Computed values

Calculations on tetragonal Hf₂ZrO₆ (I4/mmm) (pressurized to 4 GPa) with SevenNet-l3i5 (machine-learned potential) yield a mean atomic volume of 11 Å³ per atom. Calculations on orthorhombic ordered Mg₀.₅Zn₀.₅SiO₃ (Pmc2₁) with SevenNet-l3i5+D3(BJ) (machine-learned potential) yield a bulk modulus K of 256 GPa. Calculations on h-boron nitride with LDA yield a computed band gap of 3.4 eV. In experiments on it, the band gap is 6.4 eV (hexagonal, approximate). With PBEsol, we obtain for tetragonal Fe₂PtNi₉ (P4/mmm) a mean atomic volume of 11 Å³ per atom. Calculations on simple cubic Bi (Pm-3m) (started as P21/m) with r2SCAN yield a mean density of states in a window of roughly ±0.4 eV centred on EF of 0.593 states/eV per atom and a ΔE relative to Pm3̄m of -1.12 meV atom⁻¹. Calculations on orthorhombic MnPtPdNi₅ (Pmmm) with SevenNet-0 (machine-learned potential) yield a mean atomic volume of 12 Å³ per atom. Calculations on orthorhombic In₃PAs₂ (C222) with r2SCAN yield an orientationally averaged effective hole mass (harmonic average) of 0.072 m₀ and a total-energy difference E − E(ordered C2221) of 1.153 meV atom⁻¹. With PBEsol, we obtain for monoclinic InGa₄AlN₆ (Cm) an electron effective mass of 0.16 m₀.